Calculated properties

Formula, System, Theory, Remark, Result
"pyridine adsorbed on Ge(111), with one H on each top Ge atom", "coverage 0.80 per nm², intact", rev-vdW-DF2//r2SCAN+rVV10, not checked against measurements, ΔE_ads (negative means binding) -0.29 eV
CH3CH2OH coadsorbed with acac on Mo(110) (acac preadsorbed at 2.3 nm⁻²), "1.75 nm² cell, acac: acetylacetonate", rev-vdW-DF2, this method missed its lab check on clean surfaces; the layer has a lower arrangement that the search missed, binding energy to the surface (negative if bound) -0.92 eV
Al[N(CH3)2]3 adsorbate on RuAl(110) with mixed Al/Ru termination, -, r2SCAN+rVV10//rev-vdW-DF2, the same calculation in rev-vdW-DF2 missed its lab check; the slab's lower magnetic state isn't used, "binding energy to the surface (negative if bound) -3.32 eV; formation energy (reference phases: Al(s), CH4(g), NH3(g), H2(g)) 2.41 eV"
(CH3)3CNH2* on hfac-precovered Rh(111) (1.3 hfac/nm²), "1.57 nm² cell, hfac: hexafluoroacetylacetonate", RPBE//rev-vdW-DF2, the same calculation in rev-vdW-DF2 missed its lab check on clean surfaces, binding energy to the surface (negative if bound) -0.33 eV
SiH4 coadsorbed with acac on Ru(10-15) (acac preadsorbed at 1.8 nm⁻²), "1.69 nm² cell, acac: acetylacetonate", RPBE//rev-vdW-DF2, the same calculation in rev-vdW-DF2 missed its lab check on clean surfaces; an adsorbed state may be short-lived; it may split as it lands, binding energy to the surface (negative if bound) -2.03 eV
Ni(CH2CHCH2)2 surface species on a NiAl(100) slab with aluminum termination, -, optB88-vdW//rev-vdW-DF2, the same calculation in rev-vdW-DF2 missed its lab check, "binding energy to the surface (negative if bound) -3.73 eV; E_f [reference phases: Ni(s), CH4(g), H2(g)] 3.53 eV"
Cl2 adsorption on clean Ia-3 Y2O3(111), "adsorbed as the whole molecule, 0.52 per square nanometre", ωB97M-V//r2SCAN+rVV10, "not checked against measurements; at best metastable, as a reacted form is lower in r2SCAN+rVV10", ΔE_ads (negative means binding) -0.54 eV
"Ru/Si-terminated CsCl-type RuSi(110) precovered with 12.3 Si per nm², with PF3 adsorbed", surface cell area 0.97 nm², r2SCAN+rVV10//rev-vdW-DF2, the same calculation in rev-vdW-DF2 missed its lab check on clean surfaces, binding energy to the surface (negative if bound) -0.75 eV; ΔΔE_ads vs. clean surface (positive = weaker binding) 1.14 eV